Computed values

| Compound | Space group | Case | Method | Largest atomic spin magnetic moment [Bohr magnetons] |
|---|---|---|---|---|
| orthorhombic AgAuNi2F6 | Cmcm | - | DFT-r2SCAN | 1.740 |
| Ge2MoCrTe6 | - | 2D slab | DFT (LDA) | 2.912 |